the Mg-La-Zn compound Mg2LaZn4 (I4/mmm) was studied in optB88-vdW (remark: doubtful), where its D(E) averaged from about 0.2 eV below to about 0.2 eV above EF equals 0.419 states/eV per atom.
F substituting for O in HfZr3O (R-3m) (1 in 7) was studied in r2SCAN+D3(BJ), where its D(E) averaged from about 0.4 eV below to about 0.4 eV above EF equals 0.758 states/eV per atom.
Neutral v(Nb) in strontium lanthanum niobium nitride (Sr2LaNbN4) (Pmn21) (32-atom cell, from the pure elements) was studied in LAK (remark: doubtful: it includes the strain energy of another functional's geometry), where its defect formation enthalpy ΔHf equals 12.7 eV.
Neutral v(N) (next to 2 In and 4 Sc) in yttrium scandium indium nitride (YSc4In3N8) (C2/m) (32-atom cell, from the pure elements) was studied in r2SCAN+D3(BJ), where its defect formation enthalpy ΔHf equals 3.3 eV.
A (110)-oriented surface of Mg-Ta-Ni compound MgTaNi2 (P4/mmm) (6.5 Å film) was studied in PBEsol, where its E_vac − EF equals 4.2 eV.
Within SOGGA, the ordered AlAs0.4Sb0.6(11-20) surface (R3m) (4.2 Å film) is found to have a calculated energy band gap of 1.6 eV.
A (100)-oriented surface of Sr-Ca-Ga compound SrCa2Ga2 (I4/mmm) (7.3 Å film) was studied in r2SCAN, where its D(E) averaged from about 0.2 eV below to about 0.2 eV above EF equals 0.779 states/eV per atom.
Br(Se) in a sheet of PtTa2S4Se2 (1 in 10) was studied in LDA (remark: doubtful), where its E_vac − EF equals 5.4 eV.
Within EV93, the CoAs2O6(10-11) surface (P-31m) (12.1 Å film) (remark: not the ground state) is found to have a largest local spin magnetic moment μ_spin of 2.686 μ_B.
Within rVV10, Sb(Te) (site 1 of 4) in TaMoSe2Te2 (P3m1) (1 in 12) is found to have an a of 3.547 Å, a length of lattice vector c of 27.14 Å, an average distance from the dopant site to its 3 nearest neighbors of 2.824 Å and a relative change in mean atomic volume of -0.175 %.
The (010) surface of HfMoN2 (Pnma) (6.0 Å film) was studied in r2SCAN+SOC, where its D(E) averaged from about 0.2 eV below to about 0.2 eV above EF equals 0.392 states/eV per atom.
La6PdPt3Ge4 (C2) was studied in PBEsol, where its ΔEf equals -0.9 eV per atom.